Computed values

When the gas-phase reaction CH3C(O)CHCO → CH3C(CH)O + CO is calculated with RPBE//PBE0-D3(BJ) (remark: not checked against measurements; a ground state's spin is unsure), the ΔH_298K of reaction is 317.5 kJ/mol.
When the gas-phase reaction WCp2H2 + H2O → WCp2H(OH) + H2 is calculated with ωB97M-V//PBE0-D3(BJ) (remark: not checked against measurements), the ΔH_298K for the reaction is 33.0 kJ/mol, the reaction Gibbs energy, ΔrG, at T = 298 K and p = 1 bar is 42 kJ/mol, the reaction Gibbs energy, ΔrG, at T = 500 K and p = 1 bar is 47 kJ/mol and the reaction Gibbs energy, ΔrG, at T = 700 K and p = 1 bar is 51 kJ/mol.
We ran ωB97M-V//PBE0-D3(BJ) on the gas-phase reaction Ir(MeCp)(chd) → IrH(chd) + cyclo[C(CH2)CHCHCHCH] (chd: 1,3-cyclohexadiene) (remark: not checked against measurements) and found that its ΔH_298K of reaction is 379.9 kJ/mol.
When the gas-phase reaction HCl + Si(CH3)(OSiH3)3 → CH4 + SiCl(OSiH3)3 (second reactant: a molecular model of a methyl; surface modeled: a low-k organosilicate) is calculated with PW6B95-D3(BJ)//ωB97X-D3(BJ) (remark: not checked against measurements), the 298 K reaction enthalpy is -92.7 kJ/mol.